{"compound": "fluorinated α-Al2O3(0001), with 15.3 F per nm²", "system": "reaction Al(C2H5)* + F* + C2H6(g) → Al(C2H5)2* + HF(g) at a top Al atom (originally bonded to 3 O and 3 F), 1.37 nm² cell", "method": "rev-vdW-DF2//r2SCAN+rVV10", "remark": "not checked against measurements", "reaction energy of the ligand's uptake [eV]": 3.43}